{"formula": "NbMoSe4", "sg": "Cm", "case": "sheet, 2 layers", "xc": "r2SCAN+D3(BJ)", "work function [eV]": 5.70}